When Sc2AlInN4 (space group Imma) (at 9 GPa) is calculated with PBEsol, the largest N–ligand distance in the first coordination shell is 2.285 Å and the ΔV/V is -3.823 %.